First-principles data

AgBSe2 in I-42d
functional: GGA-PBEsol
mean electron effective mass: 0.37 electron masses

Mg2AsP3 in C2
functional: HSEsol+SOC
calculated smallest direct gap: 1.762 eV
hole mass (harmonic mean over directions): 0.337 m_e

In2SbGaAlAs5 in Cm, +1.5% uniaxial strain along [001]
functional: BEEF-vdW
volume: 28.4 Å³ per atom

SrH2CdO2Cl2 in P3m1
functional: GGA-PBEsol
elastic constant C33: 48.73 GPa
elastic constant C44: 13.37 GPa
Poisson's ratio (Hill average): 0.355
longitudinal speed of sound in a polycrystal: 3.996 km/s
transverse speed of sound in a polycrystal: 1.895 km/s
elastic Debye temperature: 251.1 K